With PET-OMAD-S (machine-learned potential), we obtain for CuZnYSi2 (space group I-4m2) a bulk modulus of 103 GPa. Calculations on SnNiAuIn (space group P3m1) (-0.75% biaxial strain in the (11-20) plane) with optB88-vdW yield a density of states within about 0.2 eV of the Fermi level of 0.531 states/eV per atom, a mean Fermi velocity of 7.350 10⁵ m/s and a mean in-plane stress, positive in tension of -0.783 GPa. Calculations on Sc3GaAl2N6 (space group P-3m1) with DFT (r2SCAN) yield a calculated smallest direct gap of 2.386 eV. Calculations on Al4In2N3As3 (space group P3m1) (on the lattice of In2Al4N3P3) with DFT (r2SCAN) yield a mean distance to the nearest neighbour of 2.106 Å and a mean distance from the As site to its 4 nearest neighbours of 2.352 Å. Calculations on ZnHgTe2 (space group P-4m2) with PET-OMat-S (machine-learned potential) yield a mean lattice thermal conductivity at 300 K of 1.688 W/(m K), a lattice thermal conductivity across the c axis at 300 K of 1.931 W/(m K), a lattice thermal conductivity along the c axis at 300 K of 1.204 W/(m K) and a mean lattice thermal conductivity at 300 K with a single isotope of each element of 1.702 W/(m K). Calculations on SnHgF6 (space group R-3) with hybrid DFT (HSE06) yield a lowest optical phonon at the zone centre (negative if imaginary) of 67.91 cm⁻¹. Calculations on InZr3N (space group Pmmm) with DFT (r2SCAN) (remark: doubtful) yield a phonon-limited resistivity at 300 K of 62 μΩ cm. With DFT-PBEsol, we obtain for VTaN (space group P-3m1) a bulk modulus of 263 GPa. With rev-vdW-DF2, we obtain for BiLi2Rb4Sb (space group Amm2) (+1.5% uniaxial strain along [001]) an energy relative to the unstrained cell of 0.471 meV/atom and a uniaxial stress, positive in tension of 0.243 GPa. With rVV10, we obtain for Mn3LiS4F2 (space group P-3m1) (+2% uniaxial strain along [11-20]) a volume of 16 Å³/atom. Calculations on InAuPd4 (space group C2/m) with WC yield a calculated band gap of 0.0 eV. With DFT (r2SCAN), we obtain for Hg2MgS3 (space group Cc) a hole mass (harmonic mean over directions) of 0.389 m_e. Calculations on Au2YMg (space group Fm-3m) with DFT-PBEsol (remark: doubtful: two programs disagree under PBEsol) yield an electron-phonon coupling constant λ of 0.613. Calculations on GaAlY6Se4 (space group C2/m) (+1.5% biaxial strain in the (001) plane, other dimensions held) with PET-OMAD-S (machine-learned potential) (remark: without LO-TO splitting) yield a highest zone-center phonon frequency of 286 cm-1. Calculations on α-Bi2O3 (space group P2_1/c) (+1.6% biaxial strain in the (001) plane) with DFT (r2SCAN) yield a lowest optical phonon at the zone centre (negative if imaginary) of 34.94 cm⁻¹, a mean electronic relative permittivity of 5.779 and a long-wavelength refractive index (mean over directions) of 2.404. In the lab, unstrained Bi2O3 (monoclinic, P21/c) shows a refractive index of 2.45 (at 589 nm, only one index listed). With TM, we obtain for YInS2 (space group R-3m) a formation energy of -1.5 eV/atom.